At the MS-PBEl level, SnAsSe3 (space group P63mc) (remark: doubtful: it includes the strain energy of another functional's geometry) shows an E_f of -0.14 eV per atom.
At the PBEsol level, the (110) surface of Ta2SnO6 (space group C2/m, #12) (7.1 Å film) shows an electron affinity of 3.05 eV.
At the r2SCAN+rVV10 level, K2MgCoH6 (space group P-3, #147) shows a mean density of states in a window of roughly ±0.4 eV centred on EF of 0.276 states/eV per atom.
At the HSE06 level, the (110) surface of ZrTa3Ga2 (space group Fmm2, #42) (4.5 Å film) shows a calculated band-gap energy of 0.00 eV.
At the PBEsol level, a neutral Hf vacancy in Hf2WIrO8 (space group Cmmm) (24-atom cell, from the pure elements) shows a formation energy of 7.81 eV.
According to HSE03, the (100) surface of URh2Ge2 (space group P4/nmm, #129) (6.2 Å film) (remark: not the ground state) has a mean density of states in a window of roughly ±0.2 eV centred on EF of 0.445 states/eV per atom and a spin polarisation in the vicinity of the Fermi level of 9.53 %.
According to r2SCAN, Co5Al2Ga4 (space group Imm2, #44) has a ρ of 7.779 g/cm^3, a ⟨dNN⟩ of 2.425 angstrom, a lattice constant a of 4.009 angstrom, a cell parameter along the b axis of 12.00 angstrom, a unit-cell edge length c of 5.567 angstrom and an average distance from Ga to its 12 nearest neighbors of 2.615 angstrom.
At the LDA level, S-site Se (next to 2 Ta and 1 W) in Ta3WS6Te2 (space group P1, #1) (1 in 24) shows a mean density of states in a window of roughly ±0.4 eV centred on EF of 0.547 states/eV per atom.
At the HSE06 level, the (11-20) surface of KGdS2 (space group R-3m, #166) (4.0 Å film) shows an electron affinity of 1.93 eV.
At the r2SCAN+rVV10 level, Si-site Mn in Cu2HgSiS4 (space group Pmn21, #31) (1 in 4) shows a calculated widest DOS gap near the Fermi level EF of 0.480 eV and a calculated highest occupied to lowest unoccupied eigenvalue gap of 0.000 eV.
At the HISS level, the (100) surface of BaAlSiF (space group P4/nmm, #129) (16.8 Å film) shows a calculated band-gap energy of 0.27 eV.
At the r2SCAN level, the (100) surface of In2Ga3P5 (space group I-4m2, #119) (5.9 Å film) shows an E_vac − E_VBM of 5.37 eV.
According to PET-OMat-S (machine-learned potential), a neutral Pb vacancy in Pb2SeTe (space group I41/amd) (32-atom cell, from the pure elements) has a formation energy of 1.76 eV.
At the HSE06 level, Sn-site Sb (site 2 of 3) in Sn5Te7 (space group P-3m1, #164) (1 in 15) shows a mean density of states in a window of roughly ±0.4 eV centred on EF of 0.432 states/eV per atom.
At the r2SCAN level, the (101) surface of Tl2SeCl2Br4 (space group I4/m, #87) (17.4 Å film) shows an electron affinity of 4.71 eV.
According to r2SCAN, a neutral Nb vacancy (10-fold site) in a sheet of Nb3Se2 (45-atom cell) has a mean density of states in a window of roughly ±0.4 eV centred on EF of 0.402 states/eV per atom.